Computed values

Calculations on Rb₂Li₂Zn₂Te₃S [C2, #5] with HSE06 yield a Te–neighbour distance averaged over the 4 closest atoms of 2.730 Å and a S–neighbour distance averaged over the 4 closest atoms of 2.416 Å. With mBEEF, we obtain for the (10-10) surface of SrPt2CuSi2 [P-3m1] (14.4 Å film) (remark: doubtful: it includes the strain energy of another functional's geometry) a specific surface energy of 1.6 J/m2. Calculations on the (0 0 1) Mg₂Au₉ surface [C2/m, #12] (6.2 Å thick film) with r²SCAN yield a D(E) averaged from about 0.2 eV below to about 0.2 eV above E_F of 0.308 states/eV per atom. Calculations on GaAl₄P₂As₃ [Imm2, #44] with GGA-PBEsol (remark: without LO-TO splitting) yield an ω_max(Γ) of 437 cm⁻¹. With r²SCAN, we obtain for Co substituting for Pd in Nb2MnPd [P4/mmm] (1 in 8) an energy of substitution of 1.3 eV. With r²SCAN, we obtain for the (101̄0) Pt₃Pd surface [P6₃/mmc, #194] (9.4 Å thick film) a work function of 5.4 eV. Calculations on Cl on the O site (next to 2 Mg, 2 V and 2 Zn) in Mg₆VZnO₈ [P4/mmm, #123] (6.25% Cl substitution) with PBEsol+DMFT yield a maximum PM-phase persistent d-shell moment of 2.903 μB and a maximum equal-time d-shell moment of 2.981 μB. Calculations on WFe₂Al [P4/mmm, #123] with r²SCAN+SOC yield a calculated band gap E_g of 0.0 eV. With r²SCAN+SOC, we obtain for the (110) surface of CaLaZnIn [F-43m] (8.0 Å film) a work function of 3.4 eV. Calculations on Co4Pt3Pd [P4/mmm] with GGA-PBEsol yield a bulk modulus B of 243 GPa. With HISS+SOC, we obtain for the (0 1 0) BaAgSbSe₃ surface [P2₁/m, #11] (10.6 Å thick film) an ionization energy of 5.0 eV. Calculations on BaPd2Ga [P63/mmc] with HSEsol yield a calculated band gap E_g of 0.0 eV. Calculations on Ca2AgGa3Al4 [P-4m2] with optB88-vdW yield a D(E) averaged from about 0.4 eV below to about 0.4 eV above E_F of 0.284 states/eV per atom. Calculations on the (1 0 0) Zr₂Sn surface [Pnma, #62] (8.9 Å thick film) with GGA-PBEsol yield a work function of 3.7 eV. Calculations on Ag₂GeSTe₂ [Cmc2₁, #36] with HSE06 yield a unit cell dimension a of 13.30 Å, a cell parameter along the b axis of 7.448 Å, a unit-cell edge length c of 6.826 Å, a theoretical density of 5.654 g/cc, an avg. NN distance r_NN of 2.478 Å and a minimum distance between any two atoms of 2.312 Å. Calculations on SbPS₄ [C222₁, #20] with HSE06 yield a unit cell dimension a of 6.959 Å, a cell parameter along the b axis of 9.288 Å, a unit-cell edge length c of 9.938 Å, a theoretical density of 2.905 g/cc, an avg. NN distance r_NN of 2.117 Å and a minimum distance between any two atoms of 2.011 Å. Calculations on the (1 1 0) LaZn₄ surface [Cmcm, #63] (21.3 Å thick film) with r²SCAN+SOC yield a work function of 3.6 eV. Calculations on the (1 0 0) NaNpCO₅ surface [Pmn2₁, #31] (9.7 Å thick film) with HSE06 yield an EA of 2.2 eV. Calculations on the (0 0 1) RhNi₄ surface [I4/mmm, #139] (8.7 Å thick film) with r²SCAN yield a total magnetic moment per atom of 0.8 Bohr magnetons per atom. With r²SCAN, we obtain for the (1 0 0) Cu₂O surface [Cmcm, #63] (5.5 Å thick film) a specific surface energy of 1.1 J/m2. Calculations on the (010) surface of Co2V2O7 [C2/m] (4.2 Å film) with HSE06 yield an avg. NN distance r_NN of 1.751 Å, a vertical distance between the film's topmost and bottommost nuclei of 2.779 Å and a minimum distance between any two atoms of 1.676 Å. With HSE06, we obtain for P on the Ge site (site 2 of 3) in Sn₂Ge₃Si₇ [Pm, #6] (1-in-6 replacement) (remark: doubtful: it includes the strain energy of another functional's geometry) an energy of substitution of 0.7 eV. Calculations on Pb on the Bi site in DyPdBi [F4̄3m, #216] (1-in-8 replacement) with GGA-PBEsol yield a unit cell dimension a of 6.651 Å, an average of the 4 shortest interatomic distances from the doping site of 2.869 Å and a relative change in volume per atom of 0.140 %. With rVV10, we obtain for NbMoSSe3 [Pmm2] a D(E) averaged from about 0.4 eV below to about 0.4 eV above E_F of 0.539 states/eV per atom.